Calculated properties

| Formula | Symmetry | Case | Method | Remark | Result |
|---|---|---|---|---|---|
| ZnTi<sub>2</sub>N | P6<sub>3</sub>/mmc | - | DFT (LDA) | - | electronic density of states near the Fermi level (within about 0.4 eV) 0.562 states/eV per atom |
| AlCuPt<sub>2</sub> | P4/mmm | - | TM | - | electronic density of states near the Fermi level (within about 0.4 eV) 0.211 states/eV per atom |
| NaBaHgBi | F-43m | (110) surface, 14.1 Å film | PET-MAD-S 1.6+D3(BJ) (machine-learned potential) | - | surface energy 0.48 J m-2 |
| ZrNiAuAl | P-6m2 | neutral Au-on-Al antisite, 32-atom cell, from the pure elements | DFT-HSE06 | doubtful: it includes the strain energy of another functional's geometry | defect formation enthalpy ΔH<sub>f</sub> 1.30 eV |
| In<sub>6</sub>Mg<sub>2</sub>Sr(100) surface | Immm | 8.9 Å slab | DFT-r2SCAN | - | mean distance to the closest neighbouring atom 2.957 angstrom; slab thickness between the outermost nuclei 8.033 angstrom; minimum distance between any two atoms 2.824 angstrom |
| Ni<sub>4</sub>TaZrSi<sub>4</sub> | Cmmm | - | DFT-HSE06 | - | heat of formation -0.72 eV/atom |
| Mg<sub>2</sub>Ca<sub>6</sub>Sr | P4/mmm | - | DFT-r2SCAN | - | electronic density of states near the Fermi level (within about 0.4 eV) 1.012 states/eV per atom |
| Pd<sub>6</sub>BaSi<sub>4</sub> | P-6m2 | substitutional arsenic on the silicon site (8-fold site), site fraction 1/12 | DFT-r2SCAN | - | electronic density of states near the Fermi level (within about 0.4 eV) 0.405 states/eV per atom |
| Al<sub>4</sub>Pd<sub>2</sub>RuLa | R-3m | - | HSEsol | - | electronic density of states near the Fermi level (within about 0.4 eV) 0.324 states/eV per atom |
| MgB<sub>2</sub>C<sub>2</sub>(001) surface | Pnnm | 9.7 Å slab | r2SCAN+D3(BJ) | - | surface energy 2.91 J m-2 |
| Al<sub>2</sub>GaCo<sub>3</sub>(110) surface | P4/mmm | 8.0 Å slab | DFT-HSE06 | - | electronic density of states near the Fermi level (within about 0.2 eV) 0.329 states/eV per atom |
| BiPdAs(001) surface | P2<sub>1</sub>3 | 6.3 Å slab | DFT-r2SCAN | - | mean distance to the closest neighbouring atom 2.541 angstrom; slab thickness between the outermost nuclei 4.546 angstrom; minimum distance between any two atoms 2.411 angstrom |
| V<sub>3</sub>WSeTe<sub>7</sub> | Cm | neutral vacant tellurium site (site 5 of 7), periodic cell with 36 atoms | r2SCAN+rVV10 | - | mean outward relaxation of the nearest neighbours around the defect 0.317 angstrom; largest atomic shift in the host crystal 1.299 angstrom |
| CoRh<sub>8</sub> | I4/mmm | - | DFT-HSE06 | not the ground state; doubtful | magnetization M 0.76 μB per atom |
| AlCrTi<sub>4</sub>N<sub>2</sub> | P-6m2 | neutral chromium-on-aluminum antisite defect, periodic cell with 32 atoms | DFT-r2SCAN | doubtful | total spin moment per cell 13.45 Bohr magnetons |
| InPd<sub>12</sub>Y<sub>3</sub> | P4/mmm | neutral palladium-on-yttrium antisite defect (site 1 of 2), periodic cell with 32 atoms | DFT-r2SCAN | - | mean outward relaxation of the nearest neighbours around the defect -0.050 angstrom; largest atomic shift in the host crystal 0.076 angstrom |